interstitial Si near the interface of HfO2/SiO2 on Si(001), 2.6 Å into the amorphous SiO2 from interface 1, the upper (001) face of Si against SiO2, bonded to 2 O at charge +2, bonded to 1 O + 2 Si at charge -2, Fermi level at the VBM of Si, against Si; HSE06 (remark: one site in one model; its depth differs with its charge; not checked against measurements); defect formation energy E_f for q = +2: 3.03 eV
bare Ru(0001), C atom (in C4H9S; bonded to 2 H and 2 C; one of 2 alike) of reacted BuSH (split into C4H9S (on Ru) and H (on Ru)), coverage 0.99 per nm²; r²SCAN ΔSCF on r²SCAN+rVV10 geometries (remark: not checked against measurements; other products may be lower); core-level C 1s binding-energy shift (relative to C bonded to 2 H and 2 C in gaseous BuSH, the lower in binding energy of 2 such, after adding the adsorbate-free surface's work function): -1.12 eV; initial-state part of the C 1s shift (relative to C bonded to 2 H and 2 C in gaseous BuSH, the lower in binding energy of 2 such, after adding the adsorbate-free surface's work function): 1.14 eV; final-state (screening) part of the C 1s shift (relative to C bonded to 2 H and 2 C in gaseous BuSH, the lower in binding energy of 2 such, after adding the adsorbate-free surface's work function): -2.26 eV
a-InGaO (In:Ga = 2:1), O atom (bonded to 2 In and 2 Ga at 1.85 to 2.23 Å), non-defective cell, melt-quench realization 8; HSE06 on r²SCAN geometries (remark: such values missed their lab check; a learned potential made the glass); ¹⁷O quadrupole coupling constant (C_Q): 3.03 MHz
Nb4N3 (I4/mmm), Bi on N's site, the lowest of the inequivalent sites; optB86b-vdW on r²SCAN geometries (remark: not checked against measurements); dissolution energy of Bi with bulk Bi and N2 as reference states: 11.03 eV